First-principles data

With transition-state theory on r²SCAN+rVV10 with PBEsol's prefactor, we obtain for an isolated In adatom at the A-type step (square microfacet) of Pt(111) (remark: this method missed its lab check on barriers; the slab's magnetism may be an artefact) a terrace diffusion hop rate per path at 25 °C of 1.7e+10 s⁻¹ and a terrace diffusion hop rate per path at 100 °C of 4e+10 s⁻¹. Calculations on a single Hf adatom at a close-packed step of fcc Co(100) with transition-state theory on RPBE (remark: the same calculation in r2SCAN+rVV10 missed its lab check on barriers; the adatom is metastable, as it's lower once it enters or rearranges the surface) yield a terrace diffusion hop rate per path at 25 °C of 17000 s⁻¹, a terrace diffusion hop rate per path at 100 °C of 660000 s⁻¹, a terrace diffusion hop rate per path at 250 °C of 4.2e+07 s⁻¹ and a terrace diffusion hop rate per path at 400 °C of 4.3e+08 s⁻¹. Calculations on a single Ru adatom at a B step (with a triangular microfacet) of Pd(111) with transition-state theory on PBEsol (remark: the same calculation in r2SCAN+rVV10 missed its lab check on barriers; the adatom is metastable, as it's lower once it enters or rearranges the surface) yield a terrace diffusion hop rate per path at 25 °C of 1e+11 s⁻¹. With transition-state theory on RPBE with r²SCAN+rVV10's prefactor, we obtain for an isolated Hf adatom at the A-type step (square microfacet) of Os(0001) (remark: the same calculation in r2SCAN+rVV10 missed its lab check on barriers) a terrace diffusion hop rate per path at 25 °C of 560000 s⁻¹, a terrace diffusion hop rate per path at 100 °C of 1.2e+07 s⁻¹, a terrace diffusion hop rate per path at 250 °C of 3.7e+08 s⁻¹ and a terrace diffusion hop rate per path at 400 °C of 2.5e+09 s⁻¹. Calculations on a single Zn adatom at a B step (with a triangular microfacet) of Ti(0001) with transition-state theory on RPBE with PBEsol's prefactor (remark: the same calculation in r2SCAN+rVV10 missed its lab check on barriers) yield a terrace diffusion hop rate per path at 25 °C of 5.7e+10 s⁻¹ and a terrace diffusion hop rate per path at 100 °C of 1.2e+11 s⁻¹. Calculations on a single Mn adatom at a densely packed step edge of Ir(100) with transition-state theory on PBEsol with r²SCAN+rVV10's prefactor (remark: the same calculation in r2SCAN+rVV10 missed its lab check on barriers) yield a terrace diffusion hop rate per path at 25 °C of 0.050 s⁻¹, a terrace diffusion hop rate per path at 100 °C of 30 s⁻¹, a terrace diffusion hop rate per path at 250 °C of 46000 s⁻¹ and a terrace diffusion hop rate per path at 400 °C of 2.6e+06 s⁻¹. Calculations on a single Zr adatom at an A step (with a square microfacet) of Ru(0001) with transition-state theory on PBEsol (remark: the same calculation in r2SCAN+rVV10 missed its lab check on barriers) yield a terrace diffusion hop rate per path at 25 °C of 9e+06 s⁻¹, a terrace diffusion hop rate per path at 100 °C of 1.1e+08 s⁻¹, a terrace diffusion hop rate per path at 250 °C of 1.9e+09 s⁻¹ and a terrace diffusion hop rate per path at 400 °C of 9.4e+09 s⁻¹. With transition-state theory on RPBE with PBEsol's prefactor, we obtain for an isolated Ag adatom at the A-type step (square microfacet) of Zr(0001) (remark: the same calculation in r2SCAN+rVV10 missed its lab check on barriers; the slab's magnetism may be an artefact) a terrace diffusion hop rate per path at 25 °C of 5e+10 s⁻¹. With transition-state theory on r²SCAN+rVV10 with PBEsol's prefactor, we obtain for Ag/Hf(0001) (single adatom, B step, triangular microfacet) (remark: this method missed its lab check on barriers; the slab's magnetism may be an artefact) a terrace diffusion hop rate per path at 25 °C of 9.2e+09 s⁻¹ and a terrace diffusion hop rate per path at 100 °C of 2.5e+10 s⁻¹. With transition-state theory on r²SCAN+rVV10 with PBEsol's prefactor, we obtain for a single Pd adatom at a close-packed step of Ta(110) (remark: this method missed its lab check on barriers; the program warned about an electronic state; the slab's magnetism may be an artefact) a terrace diffusion hop rate per path at 25 °C of 820 s⁻¹, a terrace diffusion hop rate per path at 100 °C of 60000 s⁻¹, a terrace diffusion hop rate per path at 250 °C of 7.9e+06 s⁻¹ and a terrace diffusion hop rate per path at 400 °C of 1.2e+08 s⁻¹. With transition-state theory on r²SCAN+rVV10 with PBEsol's prefactor, we obtain for a single Ni adatom at a densely packed step edge of Rh(100) (remark: this method missed its lab check on barriers; the program warned about an electronic state; the slab's magnetism may be an artefact) a terrace diffusion hop rate per path at 25 °C of 0.0082 s⁻¹, a terrace diffusion hop rate per path at 100 °C of 7.1 s⁻¹, a terrace diffusion hop rate per path at 250 °C of 16000 s⁻¹ and a terrace diffusion hop rate per path at 400 °C of 1.1e+06 s⁻¹. Calculations on Co/Au(111) (single adatom, B step, triangular microfacet) with transition-state theory on PBEsol with r²SCAN+rVV10's prefactor (remark: the same calculation in r2SCAN+rVV10 missed its lab check on barriers; only a scale, as the barrier is under 3 kT) yield a terrace diffusion hop rate per path at 250 °C of 1.9e+11 s⁻¹ and a terrace diffusion hop rate per path at 400 °C of 3e+11 s⁻¹. With transition-state theory on PBEsol, we obtain for a single Zn adatom at a densely packed step edge of Nb(110) (remark: the same calculation in r2SCAN+rVV10 missed its lab check on barriers; only a scale, as the barrier is under 3 kT) a terrace diffusion hop rate per path at 400 °C of 1.1e+11 s⁻¹. Calculations on an isolated Hf adatom at the A-type step (square microfacet) of Re(0001) with transition-state theory on r²SCAN+rVV10 (remark: this method missed its lab check on barriers) yield a terrace diffusion hop rate per path at 25 °C of 8.8e+09 s⁻¹ and a terrace diffusion hop rate per path at 100 °C of 2.5e+10 s⁻¹.